Calculated properties

monoclinic BiSbO3 (P21, #4) | SevenNet-0 (machine-learned potential) | Debye temperature derived from elastic moduli 182.5 K
monoclinic WP4 (C2/c, #15) | GGA-PBEsol | Debye temperature derived from elastic moduli 520.6 K
orthorhombic Ru5FeTi3Si3 (Imm2, #44) | r²SCAN | Debye temperature derived from elastic moduli 592.2 K
Na2Li2ZrS3O (Cm) | MACE-MPA-0+D3(BJ) (machine-learned potential) | Debye temperature derived from elastic moduli 389.8 K
monoclinic Sn4Pt4PdNi3 (Cm, #8) | PET-OMat-S (machine-learned potential) | Debye temperature derived from elastic moduli 218.9 K
Ti4Nb3MoFe4 (P2/m) | MACE-MPA-0 (machine-learned potential) | Debye temperature derived from elastic moduli 338.0 K
orthorhombic V3C (Cmcm, #63) | GGA-PBEsol | Debye temperature derived from elastic moduli 710.1 K
Co2Pt4Ni3 (C2/m) | PET-OMat-S (machine-learned potential) | Debye temperature derived from elastic moduli 342.1 K
orthorhombic WTiGe2Si2 (F222, #22) | GGA-PBEsol | Debye temperature derived from elastic moduli 481.5 K
monoclinic Al6P5As (C2, #5) | HSE | Debye temperature derived from elastic moduli 527.0 K
orthorhombic Ga5NiPdSr (Imm2, #44) | GGA-PBEsol | Debye temperature derived from elastic moduli 312.1 K
monoclinic Al2Tl4MgCa2 (C2/m, #12) | MACE-MPA-0 (machine-learned potential) | Debye temperature derived from elastic moduli 143.4 K
monoclinic HfCuInS3 (P21/m, #11) | PET-OMat-S (machine-learned potential) | Debye temperature derived from elastic moduli 223.7 K
orthorhombic CdKRbSi (Amm2, #38) | GGA-PBEsol | Debye temperature derived from elastic moduli 167.4 K
tetragonal ordered Mg0.2Hg0.4Zn0.4Se (I-4m2, #119) | GGA-PBEsol | Debye temperature derived from elastic moduli 195.8 K
orthorhombic AgNa2I2Cl (Immm, #71) | GGA-PBEsol | Debye temperature derived from elastic moduli 161.3 K
rhombohedral IrCo3Ti2 (R-3m, #166) | MACE-MPA-0 (machine-learned potential) | Debye temperature derived from elastic moduli 399.4 K
monoclinic Sc6S2Se (C2/m, #12) | PET-MAD-S 1.6 (machine-learned potential) | Debye temperature derived from elastic moduli 395.7 K
HfTaNiSi2 (C2/m) | GGA-PBEsol | Debye temperature derived from elastic moduli 425.8 K
CoTeO3 (Pnma) | HSE (remark: not the ground state) | Debye temperature derived from elastic moduli 414.0 K
orthorhombic Zn3PtBa (Cmc21, #36) | GGA-PBEsol | Debye temperature derived from elastic moduli 160.0 K
monoclinic SnMgCd8S2Te4Se4 (P2/m, #10) | PET-OMat-S (machine-learned potential) | Debye temperature derived from elastic moduli 216.8 K
orthorhombic Ni3Pt6WMo2 (Cmmm, #65) | MACE-MPA-0 (machine-learned potential) | Debye temperature derived from elastic moduli 329.7 K
cubic Mo3TaC4 (Pm-3m, #221) | PET-MAD-S 1.6 (machine-learned potential) | Debye temperature derived from elastic moduli 459.9 K